Calculated properties

With DD-PBE0 on HSE06 geometries, we obtain for a vacancy of Si next to interstitial O in 4H-SiC (P63mc) (4H polytype, charge -1, spin 1/2, on the hexagonal site of Si, about Cs symmetry) a N↑ − N↓ summed over all C atoms of 0.88 electrons, a N↑ − N↓ summed over all O atoms of 0.05 electrons and a N↑ − N↓ summed over all Si atoms of 0.07 electrons.